First-principles data

crystal; system; method; remark; minimum Ga–O interatomic distance in charge state +1 [Å]; off-center distance of the Ga dopant, charge state +1 [Å]; minimum Ga–O interatomic distance in charge state -1 [Å]; off-center distance of the Ga dopant, charge state -1 [Å]
tausonite (SrTiO3); Ga incorporated on the Ti sublattice; DD-RSH-CAM; this charge state isn't settled; 1.84; 0.30; 1.99; 0.00